When P on Si's site in zinc-blende GeSi (F-43m) (ordered model, charge +1, no free-carrier scattering, 1e20 defects/cm³) is calculated with PBEsol (partly with r²SCAN force constants) + T-matrix and Boltzmann transport (remark: the same calculation in r2SCAN missed its lab check on dopants that give free carriers; the real, disordered material conducts heat much less well), the phonon heat conductivity at a temperature of 200 K is 153 W/(m·K), the phonon heat conductivity at a temperature of 400 K is 73.1 W/(m·K) and the phonon heat conductivity at a temperature of 600 K is 46.4 W/(m·K).
We ran r²SCAN ΔSCF on r²SCAN+rVV10 geometries on a Si atom (bonded to O and 3 C) of intact adsorbed SiMe3(OMe) on uncovered (110) face of molybdenum (coverage 0.89 × 10¹⁴ cm⁻²) (remark: its lab check passed, but had no case like this; the hole is probably overscreened in this small cell) and found that its EB(Si 2p3/2) (EF = 0, calibrated to one experimental line) is 101.77 eV.